Computed values

Task: estimate the r²SCAN+U result for MnNi4Li5O10 [P-1].
Answer: occupation n_3d per Ni atom 8.1, occupied Ni 3d band center relative to the valence band maximum -3.47 eV, occupation n_3d per Mn atom 4.8, occupied Mn 3d band center relative to the valence band maximum -5.04 eV, occupation n_2p per O atom 5.1 and occupied O 2p band center relative to the valence band maximum -3.58 eV